First-principles data

crystal	symmetry	system	functional	theoretical band gap [eV]
LaCo2	P6/mmm	(11-20) surface, 7.8 Å film	PBEsol+DMFT	0.00
CsRbAu2O2	Immm	-	HSE06	2.61
CdHg$_2$S$_3$(100) surface	Imm2	10.4 Å film	HSE06	1.66
NaLi$_3$Ti$_4$Ir$_4$Sn$_4$	P-43m	-	r²SCAN	1.21